formula  symmetry  system  experiment  functional  remark  result
InW₂O₆  #225  -  -  r2SCAN+rVV10  the magnetic order is undecided  largest atomic magnetic moment 0.05 μ_B; saturation magnetic polarisation Js 0.02 T; absolute value of the spin polarization at EF 1 %; E(lowest non-FM order) − E(FM) 1 meV per magnetic atom
SnGe7B24  Cm  (130) surface  -  DFT-r2SCAN  may be polar  surface energy σ 2.1 J m-2
Sc4SeS3  Cmmm  -  -  DFT-r2SCAN  -  r2SCAN electron-phonon resistivity at 300 K in the lowest-resistivity direction, including any SOC correction 34.10 uOhm cm
CsFe2Te2  Cmmm  -  -  DFT-r2SCAN  the magnetic order is undecided  total magnetic moment per atom 0.0 μB per atom
potassium metagallate (KGaO₂)  #33  -  -  DFT-r2SCAN  -  largest squared coupling factor of the longitudinal thickness mode 2.0 %; d33,max 9.3 pC/N; maximum longitudinal piezoelectric stress coefficient 0.39 C/m²; maximum effective transverse piezoelectric coefficient e31,f 0.71 C/m²; maximum longitudinal piezoelectric voltage coefficient 111.2 mV m/N; maximum energy harvesting figure of merit e31,f²/ε 6.5 GPa
cadmium telluride (CdTe)  -  -  band gap 1.44 eV (β, 300 K)  DFT-HSE06  -  theoretical band gap Eg 1.6 eV
Lu₂AsTe  #166  (101̄7) face  -  r2SCAN+rVV10  -  work function 3.5 eV
AcVO₄  #62  -  -  DFT-r2SCAN  -  mean atomic volume 14 Å³/atom
Ag₄AsSe₄Cl  #82  -  -  DFT-r2SCAN  -  mass density 5.81 g/cm3; formation energy ΔEcp relative to the most competing phases 5 meV per atom; cohesive energy Ec 2.80 eV per atom
Ga₂GeAs₂  #44  -  -  DFT-HSE06  -  theoretical band gap Eg 1.2 eV
ordered Sn₀.₅Ge₀.₅Se₀.₁₂₅S₀.₈₇₅  #6  (100) face  -  r2SCAN+rVV10  -  surface energy σ 0.4 J m-2
NaPt₃O₆  #65  -  -  DFT-r2SCAN  -  mass density 10.12 g/cm3; formation energy ΔEcp relative to the most competing phases -21 meV per atom; cohesive energy Ec 4.38 eV per atom; electronic DOS g(EF) 0.16 per eV per atom